First-principles data

Q: What does HISS give for CdZn2S3 (Imm2)?
A: The calculated direct band gap is 3.235 eV.

Q: What does WC give for 4H-germanium(10-11) surface (hydrogen-terminated film, 4.2 Å thick)?
A: The calculated direct band gap is 1.764 eV.

Task: estimate the hybrid DFT (HSE06) result for the (11-20) surface of Hf2CN4 (P-3m1) (8.8 Å film).
Answer: calculated direct band gap 3.112 eV

Task: estimate the hybrid DFT (HSE06) result for Al2Si2O7 (P21/c).
Answer: calculated direct band gap 7.119 eV

Task: estimate the DFT (r2SCAN) result for YAlCO(11-20) surface (P63mc) (slab thickness = 8.6 Å).
Answer: calculated direct band gap 1.513 eV

Task: estimate the hybrid DFT (HSE06) result for the (11-20) surface of AgBr3 (R-3m) (6.3 Å film).
Answer: calculated direct band gap 2.065 eV

Q: What does HISS+SOC give for the (10-10) surface of RbLi2SbBr6 (R-3) (7.9 Å film)?
A: The calculated direct band gap is 2.771 eV.

Task: estimate the HSE12s result for CaBiS2Br (C2/m).
Answer: calculated direct band gap 2.864 eV

Task: estimate the hybrid DFT (HSE06) result for Cs2CuBrCl6(100) surface (I4/mmm) (slab thickness = 3.7 Å).
Answer: calculated direct band gap 1.362 eV

Q: What does hybrid DFT (HSE06) give for ZnGaAsS(11-20) surface (R3m) (slab thickness = 5.9 Å)?
A: The calculated direct band gap is 1.976 eV.

Q: What does HSE06+D3 give for ordered Hf0.5Zr0.25Ti0.25Se2 (C2/m)?
A: The calculated direct band gap is 0.722 eV.

Task: estimate the hybrid DFT (HSE06) result for ScBiO3(001) surface (P21/c) (slab thickness = 11.3 Å).
Answer: calculated direct band gap 4.209 eV

Task: estimate the DFT (r2SCAN) result for calcium chloride(101) surface (P42/mnm) (slab thickness = 3.5 Å).
Answer: calculated direct band gap 5.177 eV
Experiment gives bulk CaCl2 (Pnnm) a band gap of 10.5 eV (single crystal, XPS and quantum yield).

Task: estimate the HISS+SOC result for the (100) surface of CdHg2S3 (I-4m2) (6.2 Å film).
Answer: calculated direct band gap 2.294 eV

Q: What does HSE06+D3 give for a sheet of Ag2HfCl6 (P-31m) (3 layers)?
A: The calculated direct band gap is 4.173 eV.

Task: estimate the r2SCAN+rVV10 result for the (100) surface of CsCdAs (P4/nmm) (9.2 Å film).
Answer: calculated direct band gap 0.790 eV

Task: estimate the HISS result for the (010) surface of ScAgF4 (P21/c) (5.2 Å film).
Answer: calculated direct band gap 6.171 eV

Task: estimate the hybrid DFT (HSE06) result for CsYbS2(11-20) surface (R-3m) (slab thickness = 5.9 Å) (remark: 4f levels left out).
Answer: calculated direct band gap 2.776 eV

Q: What does GW (G0W0 from r2SCAN) give for In2TeSe (P63mc)?
A: The calculated direct band gap is 1.092 eV.

Task: estimate the PBEsol+D3 result for the (010) surface of Hg2SeTe (Pmn21) (9.0 Å film).
Answer: calculated direct band gap 0.576 eV

Task: estimate the DFT-PBEsol result for a slab model of the (110) surface of CdSnSb2 (approx. thickness 14 Å, Bi instead of the outermost Sb) (remark: doubtful: the gap is so narrow that the bands may be crossed or inverted).
Answer: calculated direct band gap 0.403 eV

Task: estimate the hybrid DFT (HSE06) result for MgPb3S3Se(010) surface (Cm) (slab thickness = 4.1 Å).
Answer: calculated direct band gap 2.919 eV

Task: estimate the DFT-PBEsol result for a slab model of the (11-20) surface of ScTlGeCl6 (roughly 10 angstroms thick, using the ordered phase's crystallographic axes, outermost chlorine atoms replaced by fluorine).
Answer: calculated direct band gap 3.018 eV

Q: What does HSE12s give for NaLaTiO4(100) surface (P4/nmm) (slab thickness = 7.5 Å)?
A: The calculated direct band gap is 4.895 eV.